Within r²SCAN, Hf on Al's site near the interface of amorphous HfO2 on amorphous Al2O3 (2.1 Å into the amorphous Al2O3 from interface 1, at a site bonded to 5 O) (remark: one site in one model; shallow levels aren't counted) is found to have a stable charge state q for any EF in the a-HfO2 gap of 1 e.
Within HISS, La on Hf's site near the interface of amorphous HfO2 on amorphous SiO2 (0.4 Å into the amorphous SiO2 from interface 2, at a site bonded to 7 O) (remark: one site in one model; shallow levels aren't counted) is found to have a stable charge state q for any EF in the a-HfO2 gap of -1 e.